Q: What does HSE06 on r2SCAN geometries give for an O atom (bonded to 1 In, 2 Ga and 1 Zn at 1.91 to 2.23 Å) in underdense amorphous InGaZnO₄ of density 5.53 g/cm³ (melt-quench model no. 6, without defects) (remark: such values missed their lab check; a learned potential made the glass)?
A: The quadrupole coupling C_Q of ¹⁷O is 2.67 MHz.

Task: estimate the HSE06 on r2SCAN geometries result for an O atom (bonded to 3 In and 1 Ga; 3.89 Å from the defect) at interstitial H (charge +1; as a hydroxyl; nearest metals In at 2.6 Å, Ga at 2.6 Å, In at 2.6 Å, Ga at 2.6 Å and In at 2.9 Å) in amorphous InGaZnO_x (In/Ga/Zn molar ratio 2/1/1) (remark: such values missed their lab check; a learned potential made the glass; includes a lasting rearrangement of the glass; the sign means little, as η is near 1).
Answer: quadrupole coupling C_Q of ¹⁷O -1.34 MHz

Task: estimate the r²SCAN result for an O atom (bonded to 1 In and 2 Ga; 2.92 Å from the defect) at an O vacancy holding one H (charge -1; as H on metal; the missing O was bonded to 1 In and 3 Ga; nearest metals In at 2.0 Å, Ga at 2.1 Å, Ga at 2.2 Å, Ga at 2.4 Å and Ga at 3.2 Å) in a-InGaO (In:Ga = 1:2) (remark: such values missed their lab check; a learned potential made the glass; metals trap two of the electrons, and in HSE06 such forms are almost never as stable as charge +1).
Answer: quadrupole coupling C_Q of ¹⁷O 4.54 MHz and field-gradient asymmetry η 0.87

Task: estimate the r²SCAN result for an O atom (bonded to 1 In and 3 Zn; 3.11 Å from the defect) at an O vacancy holding one H (charge -1; as H on metal; the missing O was bonded to 1 In, 1 Ga and 2 Zn; nearest metals Zn at 2.0 Å, In at 2.1 Å, Zn at 2.3 Å, Ga at 2.4 Å and Zn at 2.9 Å) in amorphous InGaZnO_x (In/Ga/Zn molar ratio 5/1/6) (remark: such values missed their lab check; a learned potential made the glass; it may ionize in a larger cell; metals trap two of the electrons, and in HSE06 such forms are almost never as stable as charge +1).
Answer: quadrupole coupling C_Q of ¹⁷O 2.31 MHz and field-gradient asymmetry η 0.29